HSE06 on r²SCAN geometries run on amorphous In-Zn-O with In:Zn = 5:1, In atom (bonded to 5 O; 2.63 Å from the defect) at two interstitial H from a split H2 (charge 0; as one H on metal and a hydroxyl; the metals nearest to either H are In at 1.8 Å, Zn at 2.3 Å, In at 2.6 Å, In at 2.8 Å and In at 3.2 Å) (remark: such values missed their lab check, which had only other elements; a learned potential made the glass) finished: ¹¹⁵In C_Q = 225 MHz
r2SCAN run on amorphous In-Zn-O with In:Zn = 2:1, In atom (bonded to 5 O at 2.01 to 2.30 Å), no defects, quench #4 (remark: such values missed their lab check, which had only other elements; a learned potential made the glass) finished: ¹¹⁵In C_Q = -306 MHz, ηQ = 0.62